Within r2SCAN+rVV10//rev-vdW-DF2, RuO4 adsorbed on Ru(10-15) precovered with 14.8 H per nm² (1.35 nm² cell) (remark: the same calculation in rev-vdW-DF2 missed its lab check on clean surfaces; the layer rearranges into a higher form than its reference, and a lower one may exist; it may split as it lands; the layer has a lower arrangement that the search missed) is found to have an adsorption energy difference from the bare surface (positive if weaker) of 1.96 eV.

Within RPBE//rev-vdW-DF2, N(ads) on Ir(111) precovered with C5H5 at 1.9 groups/nm² (1.61 nm² surface supercell) (remark: the same calculation in rev-vdW-DF2 missed its lab check on clean surfaces; the layer has a lower arrangement that the search missed; the clean surface's cell may differ in width) is found to have an adsorption energy difference from the bare surface (positive if weaker) of 0.06 eV.

Within r2SCAN+rVV10//rev-vdW-DF2, SiH3SiH2 adsorbed on the Mo(110) surface with 2.3 preadsorbed acetylacetonate ligands per nm² (1.75 nm² cell, acac: acetylacetonate) (remark: the same calculation in rev-vdW-DF2 missed its lab check on clean surfaces; an adsorbed state may be short-lived; the layer has a lower arrangement that the search missed; the clean surface's cell may differ in width) is found to have an adsorption energy difference from the bare surface (positive if weaker) of 0.00 eV.

N2O on Rh(111) at an initial Cp coverage of 1.9 nm⁻² (1.57 nm² surface supercell) was studied in RPBE//rev-vdW-DF2 (remark: the same calculation in rev-vdW-DF2 missed its lab check on clean surfaces; the clean surface's cell may differ in width), where its adsorption energy difference from the bare surface (positive if weaker) equals -0.10 eV.